Computed values

SrAgZn [C2/m] was studied in DFT (r2SCAN), where its nearest neighbours (Ag–Zn) equals 2.71 Å and its nearest neighbours (Sr–Ag) equals 3.26 Å.

Y4SiCBi [Cmcm] was studied in DFT (r2SCAN), where its plasma frequency equals 2.41 eV, its rms Fermi velocity equals 3.20 ×10⁵ m/s, its resistivity times mean free path equals 29.3 ×10⁻¹⁶ Ω m², its lowest plasma frequency equals 2.29 eV, its highest plasma frequency equals 2.48 eV and its resistivity times mean free path along best axis equals 27.5 ×10⁻¹⁶ Ω m².

BaLaMnO4 (barium lanthanum manganese oxide) [#107] was studied in r²SCAN+U, where its volume equals 14.4 Å³/atom.

CdMnCl4 (cadmium manganese chloride) [#166] was studied in r²SCAN+U+rVV10, where its magnetisation equals 0.41 T.

Within DFT (r2SCAN), the Ca-Cu-Ga compound Ca8Cu2Ga [#8] is found to have a states at the Fermi level per eV per atom of its element (Ca 3d) of 0.47, a states at the Fermi level per eV per atom of its element (Cu 3d) of 0.034, a states at the Fermi level per eV per atom of its element (Ga 4s) of 0.016 and a states at the Fermi level per eV per atom of its element (Ga 4p) of 0.70.

Within DFT (r2SCAN), Na2AgF4 (sodium silver fluoride) [#14] is found to have a mean Bader basin volume (Na) of 8.1 Å³, a mean Bader basin volume (Ag) of 16.2 Å³ and a mean Bader basin volume (F) of 15.6 Å³.

Within DFT (r2SCAN), Ni3Pt [P4/mmm] is found to have a nearest neighbours (Ni–Ni) of 2.45 Å and a nearest neighbours (Ni–Pt) of 2.62 Å.

AgBaC2O6 [#15] was studied in DFT (r2SCAN), where its electron mass (along a) equals 1.7 m_e, its electron mass (normal to the ab plane) equals 9.8 m_e and its electron mass (along b) equals 26 m_e.

Cl6GeLi2Pb [#146] was studied in r²SCAN+rVV10, where its electron density of states mass equals 5.5 m_e, its effective density of conduction states at 300 K equals 3.2e+20 per cm³, its distance to the next conduction band equals 0.25 eV, its hole mass equals 7.0 m_e, its hole density of states mass equals 8.9 m_e and its effective density of valence states at 300 K equals 6.6e+20 per cm³.

the Ba-Rh-Zn compound BaRh3Zn2 [#191] was studied in DFT (r2SCAN), where its interband ε2 (3 eV) equals 7.5 and its interband ε2 (5 eV) equals 6.1.

Within DFT (r2SCAN), LiYPtSn [F-43m] is found to have a r2SCAN gap without the coupling of 0.82 eV.

HfCoP (hafnium cobalt phosphide) [#62] was studied in hybrid DFT (HSE06), where its calculated band gap with spin-orbit coupling equals 0.00 eV.